First-principles data

TiO2-II (Pbcn) by DFT (r2SCAN) => pressure derivative of the highest zone-centre vibrational frequency 4.07 cm⁻¹ per GPa, −∂ln ω/∂ln V of the highest-frequency phonon at Γ 1.13, pressure-induced shift rate of the highest-frequency Raman peak 4.07 cm⁻¹ per GPa, smallest zone-centre mode Grüneisen parameter γ_i (ω > 50 cm⁻¹) -0.12, bulk modulus K under hydrostatic loading 228 GPa, maximum zone-center phonon frequency without the nonanalytic correction 822 cm-1; vs expt.: TiO2 (rutile, P42/mnm): highest zone-centre phonon 826 cm⁻¹ (B2g, highest Raman-active mode)